crystal; system; method; remark; result
amorphous oxide of In and Zn in the atomic ratio 1:2; O atom (bonded to 3 Zn at 1.86 to 1.90 Å), sample 6, generated by quenching, no defect introduced; r2SCAN; "such values missed their lab check; a learned potential made the glass; the sign means little, as η is near 1"; "NQCC C_Q for ¹⁷O -2.96 MHz; quadrupole asymmetry parameter η 0.95"
Ga2O3 with an amorphous structure; "O atom (bonded to 3 Ga; 2.65 Å from the defect) at an O vacancy with one H 2.6 Å away (charge -1; as H on metal; the missing O was bonded to 4 Ga; the metals nearest to the vacant site are Ga at 1.5 Å, Ga at 1.8 Å, Ga at 2.3 Å, Ga at 2.3 Å and Ga at 3.3 Å)"; r2SCAN; "such values missed their lab check; a learned potential made the glass; metals trap two of the electrons"; "NQCC C_Q for ¹⁷O -3.88 MHz; quadrupole asymmetry parameter η 0.72"
amorphous indium gallium zinc oxide with an atomic ratio of In:Ga:Zn = 3:2:1; O atom (bonded to 2 In and 1 Ga at 1.91 to 2.12 Å), sample 3, generated by quenching, no defect introduced; r2SCAN; "such values missed their lab check; a learned potential made the glass"; "NQCC C_Q for ¹⁷O 3.20 MHz; quadrupole asymmetry parameter η 0.65"
amorphous indium gallium zinc oxide with an atomic ratio of In:Ga:Zn = 1:1:2; "O atom (bonded to 1 In, 1 Ga and 2 Zn; 3.44 Å from the defect) at interstitial H (charge +1; as a hydroxyl; nearest metals Zn at 2.5 Å, Zn at 2.5 Å, In at 2.7 Å, In at 2.7 Å and In at 2.7 Å)"; LAK on r2SCAN geometries; "such values missed their lab check; a learned potential made the glass; includes a lasting rearrangement of the glass"; NQCC C_Q for ¹⁷O 3.47 MHz
amorphous Ga-Zn oxide (Ga:Zn = 2:1); O atom (bonded to 2 Ga and 1 Zn at 1.84 to 1.93 Å), defect-free, quenched sample 5; r2SCAN; "such values missed their lab check; a learned potential made the glass"; "NQCC C_Q for ¹⁷O 4.38 MHz; quadrupole asymmetry parameter η 0.53"
amorphous indium gallium zinc oxide with an atomic ratio of In:Ga:Zn = 1:4:1; O atom (bonded to 3 Ga at 1.88 to 1.95 Å), sample 3, generated by quenching, no defect introduced; r2SCAN; "such values missed their lab check; a learned potential made the glass"; "NQCC C_Q for ¹⁷O 4.50 MHz; quadrupole asymmetry parameter η 0.74"
amorphous oxide of In and Zn in the atomic ratio 5:1; "O atom (bonded to 2 In and 1 Zn; 3.63 Å from the defect) at an O vacancy holding one H (charge +1; as H on metal; the missing O was bonded to 4 In; nearest metals In at 2.0 Å, In at 2.4 Å, In at 2.5 Å, In at 2.7 Å and Zn at 3.1 Å)"; r2SCAN; "such values missed their lab check; a learned potential made the glass"; "NQCC C_Q for ¹⁷O 5.15 MHz; quadrupole asymmetry parameter η 0.52"
amorphous oxide of In and Ga in the atomic ratio 1:5; "O atom (bonded to 3 Ga; 3.08 Å from the defect) at an O vacancy (charge 0; the missing O was bonded to 1 In and 2 Ga; nearest metals In at 1.4 Å, Ga at 1.5 Å, Ga at 2.5 Å, In at 3.4 Å and Ga at 3.6 Å)"; r2SCAN; "such values missed their lab check; a learned potential made the glass"; "NQCC C_Q for ¹⁷O 6.08 MHz; quadrupole asymmetry parameter η 0.25"
amorphous indium gallium zinc oxide with an atomic ratio of In:Ga:Zn = 1:3:6; "O atom (bonded to 1 Ga and 3 Zn; 3.03 Å from the defect) at interstitial H (charge -1; as H on metal; nearest metals Zn at 1.6 Å, In at 2.2 Å, Zn at 2.6 Å, Ga at 2.7 Å and Ga at 3.1 Å)"; LAK on r2SCAN geometries; "such values missed their lab check; a learned potential made the glass; usually not the lowest form at this charge; includes a lasting rearrangement of the glass"; NQCC C_Q for ¹⁷O 2.57 MHz
amorphous oxide of Ga and Zn in the atomic ratio 1:1; O atom (bonded to 3 Ga at 1.85 to 1.95 Å), sample 7, generated by quenching, no defect introduced; r2SCAN; "such values missed their lab check; a learned potential made the glass"; "NQCC C_Q for ¹⁷O 4.34 MHz; quadrupole asymmetry parameter η 0.72"
amorphous indium gallium zinc oxide with an atomic ratio of In:Ga:Zn = 3:1:2; "O atom (bonded to 2 In and 2 Zn; 2.58 Å from the defect) at an O vacancy with one H 3.3 Å away (charge -1; as H on metal; the missing O was bonded to 3 In and 1 Zn; the metals nearest to the vacant site are In at 1.7 Å, In at 2.1 Å, In at 2.5 Å, In at 2.7 Å and Zn at 3.7 Å)"; r2SCAN; "such values missed their lab check; a learned potential made the glass; it may ionize in a larger cell; metals trap two of the electrons, and in HSE06 such forms are almost never as stable as charge +1"; "NQCC C_Q for ¹⁷O -0.96 MHz; quadrupole asymmetry parameter η 0.79"
amorphous indium gallium zinc oxide with an atomic ratio of In:Ga:Zn = 5:1:3; "O atom (bonded to 2 In, 1 Ga and 1 Zn; 3.40 Å from the defect) at interstitial H (charge +1; as a hydroxyl; nearest metals Zn at 2.4 Å, Zn at 2.5 Å, Zn at 2.5 Å, In at 2.6 Å and In at 2.7 Å)"; r2SCAN; "such values missed their lab check; a learned potential made the glass; the structure isn't a minimum in HSE06; includes a lasting rearrangement of the glass"; "NQCC C_Q for ¹⁷O 2.69 MHz; quadrupole asymmetry parameter η 0.82"
amorphous oxide of Ga and Zn in the atomic ratio 1:5; "O atom (neighbours Ga at 1.89 Å (which has 4 O), Zn at 1.92 Å (3 O), Zn at 2.06 Å (4 O), Zn at 2.29 Å (4 O); 2.72 Å from the defect) at an O vacancy (charge +2; the missing O was bonded to 1 Ga and 3 Zn; nearest metals Zn at 2.0 Å, Zn at 2.4 Å, Zn at 2.6 Å, Ga at 2.6 Å and Zn at 3.0 Å)"; LAK on r2SCAN geometries; "such values missed their lab check; a learned potential made the glass"; "NQCC C_Q for ¹⁷O 2.91 MHz; quadrupole asymmetry parameter η 0.65"
amorphous oxide of In and Ga in the atomic ratio 1:2; "O atom (neighbours Ga at 1.94 Å (which has 6 O), In at 2.19 Å (5 O), In at 2.22 Å (6 O), In at 2.27 Å (6 O); 2.46 Å from the defect) at interstitial H (charge -1; as H on metal; nearest metals In at 1.7 Å, In at 2.3 Å, Ga at 3.0 Å, In at 3.1 Å and Ga at 3.1 Å)"; r2SCAN; "such values missed their lab check; a learned potential made the glass; usually not the lowest form at this charge"; "NQCC C_Q for ¹⁷O -2.68 MHz; quadrupole asymmetry parameter η 0.34"
amorphous oxide of Ga and Zn in the atomic ratio 5:1; "O atom (bonded to 2 Ga and 1 Zn; 2.61 Å from the defect) at interstitial H (charge -1; as H on metal; nearest metals Ga at 1.6 Å, Zn at 1.9 Å, Ga at 3.0 Å, Ga at 3.2 Å and Ga at 3.2 Å)"; LAK on r2SCAN geometries; "such values missed their lab check; a learned potential made the glass; usually not the lowest form at this charge"; NQCC C_Q for ¹⁷O 4.44 MHz
amorphous indium gallium zinc oxide with an atomic ratio of In:Ga:Zn = 2:1:1; O atom (bonded to 1 In, 2 Ga and 1 Zn at 1.96 to 2.16 Å), sample 8, generated by quenching, no defect introduced; r2SCAN; "such values missed their lab check; a learned potential made the glass; the sign means little, as η is near 1"; "NQCC C_Q for ¹⁷O -1.42 MHz; quadrupole asymmetry parameter η 0.95"
amorphous In-Ga-Zn oxide (In:Ga:Zn = 3:1:1); "O atom (bonded to 2 In, 1 Ga and 1 Zn; 3.40 Å from the defect) at an O vacancy (charge 0; the missing O was bonded to 2 In and 2 Zn; nearest metals Zn at 1.4 Å, Zn at 1.5 Å, In at 2.4 Å, In at 2.6 Å and Zn at 3.6 Å)"; LAK on r2SCAN geometries; "such values missed their lab check; a learned potential made the glass"; NQCC C_Q for ¹⁷O 2.90 MHz
amorphous indium gallium zinc oxide with an atomic ratio of In:Ga:Zn = 1:3:2; "O atom (bonded to 2 In, 1 Ga and 1 Zn; 2.82 Å from the defect) at interstitial H (charge +1; as a hydroxyl; nearest metals Zn at 2.3 Å, In at 2.6 Å, Ga at 2.8 Å, Zn at 2.9 Å and Ga at 2.9 Å)"; r2SCAN; "such values missed their lab check; a learned potential made the glass; includes a lasting rearrangement of the glass"; "NQCC C_Q for ¹⁷O 3.01 MHz; quadrupole asymmetry parameter η 0.81"
amorphous In-Ga-Zn oxide (In:Ga:Zn = 4:2:3); "O atom (neighbours Ga at 1.81 Å (which has 3 O), Ga at 1.84 Å (4 O), Zn at 1.98 Å (4 O); 2.88 Å from the defect) at an O vacancy holding one H (charge -1; as H on metal; the missing O was bonded to 2 In and 1 Ga; nearest metals In at 1.8 Å, In at 1.8 Å, Ga at 2.1 Å, In at 3.1 Å and Ga at 3.2 Å)"; LAK on r2SCAN geometries; "such values missed their lab check; a learned potential made the glass; it may ionize in a larger cell; metals trap two of the electrons, and in HSE06 such forms are almost never as stable as charge +1"; "NQCC C_Q for ¹⁷O 4.59 MHz; quadrupole asymmetry parameter η 0.75"
amorphous In-Ga oxide (In:Ga = 3:1); "O atom (bonded to 3 In; 4.00 Å from the defect) at interstitial H (charge +1; as a hydroxyl; nearest metals Ga at 2.4 Å, In at 2.6 Å, In at 2.7 Å, In at 2.8 Å and In at 3.1 Å)"; LAK on r2SCAN geometries; "such values missed their lab check; a learned potential made the glass"; NQCC C_Q for ¹⁷O 6.28 MHz
amorphous oxide of In and Zn in the atomic ratio 1:5; "O atom (bonded to 4 Zn; to 5 Zn without the defect; 3.51 Å from the defect) at interstitial H (charge +1; as a hydroxyl; nearest metals Zn at 2.4 Å, Zn at 2.6 Å, Zn at 2.6 Å, Zn at 2.8 Å and Zn at 2.9 Å)"; LAK on r2SCAN geometries; "such values missed their lab check; a learned potential made the glass; includes a lasting rearrangement of the glass"; NQCC C_Q for ¹⁷O -1.81 MHz
amorphous indium gallium zinc oxide with an atomic ratio of In:Ga:Zn = 1:2:1; O atom (bonded to 2 In and 2 Ga at 1.97 to 2.46 Å), sample 7, generated by quenching, no defect introduced; r2SCAN; "such values missed their lab check; a learned potential made the glass"; "NQCC C_Q for ¹⁷O -2.00 MHz; quadrupole asymmetry parameter η 0.52"
amorphous In-Ga-Zn oxide (In:Ga:Zn = 5:1:6); "O atom (bonded to 2 In and 3 Zn; 2.71 Å from the defect) at an O vacancy holding one H (charge +1; as H on metal; the missing O was bonded to 1 In and 2 Zn; nearest metals Zn at 1.9 Å, Zn at 2.0 Å, In at 2.3 Å, Zn at 2.8 Å and Zn at 3.1 Å)"; LAK on r2SCAN geometries; "such values missed their lab check; a learned potential made the glass; includes a lasting rearrangement of the glass"; NQCC C_Q for ¹⁷O 1.68 MHz
amorphous oxide of Ga and Zn in the atomic ratio 1:2; "O atom (bonded to 1 Ga and 3 Zn; 3.24 Å from the defect) at interstitial H (charge -1; as a hydroxyl; nearest metals Ga at 2.3 Å, Zn at 2.4 Å, Ga at 2.6 Å, Ga at 2.7 Å and Zn at 2.8 Å)"; HSE06 on r2SCAN geometries; "such values missed their lab check; a learned potential made the glass; it may ionize in a larger cell; metals trap two of the electrons, and in HSE06 such forms are almost never as stable as charge +1"; NQCC C_Q for ¹⁷O 2.85 MHz